{"compound": "orthorhombic ordered Sn₀.₄Si₀.₆", "space_group": "Imm2", "method": "r2SCAN", "density of electronic states g(E) within roughly 0.2 eV on either side of the Fermi level [states/eV per atom]": 0.045}
{"compound": "tetragonal YNbSn", "space_group": "P4/nmm", "method": "PBEsol", "density of electronic states g(E) within roughly 0.2 eV on either side of the Fermi level [states/eV per atom]": 1.094, "Drude plasma energy ħω_p averaged over directions [eV]": 3.262, "bare in-plane plasma frequency ωp,ab [eV]": 3.378, "Drude plasma frequency for light polarized along c [eV]": 3.016, "product of resistivity and electron mean free path, averaged over directions [10⁻¹⁶ Ω m²]": 12.30, "ρλ perpendicular to the c-axis [10⁻¹⁶ Ω m²]": 12.14}